First-principles data

[TPSS] Mg4In3Sn (P4/mmm): formation energy from the elements = -0.12 eV/atom
[EAM (force field)] FeNiCu2 (P4mm): incompressibility = 138 GPa
[DFT-PBEsol] Co6Pt2FeNi (Amm2): magnetization M = 1.39 Bohr magnetons per atom
[MACE-MPA-0 (machine-learned potential)] orthorhombic cesium lead bromide (Pnma), uniaxially strained by +2% along [001], zero transverse strain: elastic strain energy = 0.879 meV per atom, uniaxial tensile stress (negative in compression) = 0.337 GPa
[DFT-PBEsol] RhCo7 (P-6m2), under biaxial strain of -2.4% in the (11-20) plane: DOS within ~0.2 eV of E_F = 1.022 states/eV per atom, electron spin polarization in an energy window around E_F = -25.04 %, maximum local spin moment = 1.722 μB, elastic strain energy = 17.12 meV per atom, average in-plane normal stress (+ tensile, − compressive) = -10.37 GPa
[DFT-r2SCAN] Mg2HgZnS4 (R3m): formation energy from the elements = -1.10 eV/atom
[DFT-HSE06] ZrPt6Ag (P4/mmm), (001)-plane biaxial strain: +2.4%, cell clamped out of plane: DOS within ~0.2 eV of E_F = 0.667 states/eV per atom
[DFT-r2SCAN] Li3Au8 (C2/m), fixed Pd3Au8 cell: DOS within ~0.4 eV of E_F = 0.247 states/eV per atom